Calculated properties

compound & symmetry & case & theory & remark & result \\
\hline
Ge2STe3 & Cm, no. 8 & +1.6% biaxial strain in the (001) plane & r2SCAN+D3(BJ) & doubtful: a label or description may not fit the structure that was computed & strain normal to the (001) plane 0.171 % \\
YLiSTe & R-3m & - & PBEsol & - & bulk modulus 50 GPa \\
ScAg5 & P4/mmm & - & LDA & doubtful: it includes the strain energy of another functional's geometry & formation energy -0.1 eV/atom \\
AuCa & Cmcm, no. 63 & - & r²SCAN & - & volume 25 Å³/atom \\